Computed values

Within PBEsol on r²SCAN+rVV10 geometries, a (111)-oriented BaTiO3/CaTiO3 perovskite superlattice (alternating layers 3 and 1 cation planes thick, no external stress, P1 structure, pseudocubic setting with a ≤ b ≤ c) (remark: this method missed its lab check) is found to have an ion-clamped dielectric constant in the a direction of 6.20, a relative permittivity at optical frequencies for E ∥ b of 6.17 and an optical-frequency dielectric constant for E ∥ c of 5.51.